According to r2SCAN+rVV10, the etch step (*O)SiCl3 + HCl(g) → *OH + SiCl4(g) (HCl breaking the last Si-O back bond; once the site has reacted with 2 HCl) on SiO$_2$ (amorphous, OH surface density 4.1/nm²) (at the silicon atom that originally has one 1.61 Å Si-O bond and 2.01, 2.03 and 2.04 Å Si-Cl bonds, losing the 1.61 Å bond, 1.45 nm² per cell) (remark: one patch of a glass that a learned potential made; one site of one small amorphous model; the surface is metastable, as it has a lower form) has a ΔZPE for reactant adsorption of 0.05 eV and a ΔZPE of reaction (isolated reactants to isolated products) of 0.11 eV.
According to r2SCAN+rVV10, the band of the rock of CH3 bonded to Si (mixed with the wag of SiH2 bonded to C and Ge; 2 modes per cell) at the reacting site after the step SiH3CH3(g) → SiH2CH3* + H* (at two bonded surface atoms (bare Ge and bare Ge)) on otherwise H-covered Si(110) (1.3 nm² cell) (remark: the product may have lower forms) has a harmonic vibrational frequency of the band's lowest mode of 868 cm⁻¹, a harmonic wave number of the uppermost mode in the band of 890 cm⁻¹, a harmonic vibrational frequency for an electric field normal to the surface of 868 cm⁻¹ and a harmonic frequency ω as probed by a surface-parallel IR field of 876 cm⁻¹.
According to LDA on r2SCAN+rVV10 geometries, an unsupported ($\bar{1}$11) nanosheet comprising 6 cationic layers of m-HfO$_2$ (P21/c) (adsorbate density 2 H$_2$O/44 Å² on each face) (remark: the same calculation in r2SCAN+rVV10 missed its lab check) has a γ$_{surf}$ (mean of both faces, relative to the crystal and free H2O at 0 K) of 0.1 J m-2 and a total-energy change on adsorption per H$_2$O added to the pristine slab (negative if stabilizing) of -1.744 eV.
At the RPBE//rev-vdW-DF2 level, the reaction Cu(hfac)(vtms)* → Cu(hfac)* + vtms* on Al-terminated θ-CuAl2(001) precovered with 13.7 H per nm² (1.83 nm² cell, hfac: hexafluoroacetylacetonate, vtms: vinyltrimethylsilane, SiC5H12) (remark: the barrier may be far too high, as the path may not begin at the reactant's lowest pose; the saddle has no imaginary mode on a rigid slab; the surface itself rearranges; the layer rearranges into a higher form than its reference, and a lower one may exist; may include a further rebuilding of the surface; further bonds break past the saddle) shows a transition-state energy relative to the gas-phase reactant of 1.83 eV.
At the G0W0@ωB97X-D3(BJ)//ωB97X-D3(BJ) level, gaseous GaO(OH) (name: hydroxooxogallium) (remark: not checked against measurements) shows a BE of occupied level 8 (levels counted from the highest, degeneracies grouped) of 28.7 eV and a BE of occupied level 9 (levels counted from the highest, degeneracies grouped) of 32.3 eV.
At the level of a mean-field microkinetic model on optB88-vdW//rev-vdW-DF2 (worse than guessing on published processes), thermal atomic layer deposition of iridium on Ir(100) from iridium acetylacetonate (Ir(acac)3) and N$_2$H$_4$ (doses: 10 Pa for 2 s then 100 Pa for 10 s, with 5 s purges, acac: acetylacetonate) (remark: this model missed its lab check; the model has no sink for the precursor's carbon, so any that stays limits growth; no sign that the precursor is stable; saturation is unsure, as dense layers rebuild the surface) shows an ALD process window, max. temperature (50–400 °C scanned) of 400 °C.
At the PBEsol level, rock salt Zn0.67Mg0.33O with uncompensated vacancies on 4.17% of the O sites (stress-free, one quasi-random Zn32Mg16O46 cell) (remark: not checked against measurements) shows an a lattice parameter of 4.242 Å.
According to r2SCAN on r2SCAN+rVV10 geometries, a Cl atom (bonded to 2 Al of the surface) of reacted TaCl5 (split into Cl4Ta (on Al and N) and Cl (on Al)) on bare AlN(10-10) (coverage 1.08 per nm²) (remark: other products may be lower) has a ground-state q$_{Bader}$(Cl) of -0.83 e, a Bader charge on Cl in the core-hole state, including the charge of the hole of -0.05 e and a screening electrons gained by the adsorbate with the core hole (Bader count, which overstates charge transfer) of 0.14.